r²SCAN gives PrCoGa [Pnma, #62] an average Pr Bader charge of 1.24 e, an average Co Bader charge of -0.59 e and an average Ga Bader charge of -0.65 e.
r²SCAN predicts that Ba7Ge(BO3)6 [R-3, #148] has an average Ba Bader charge of 1.63 e, an average Ge Bader charge of 2.58 e, an average B Bader charge of 2.39 e and an average O Bader charge of -1.57 e.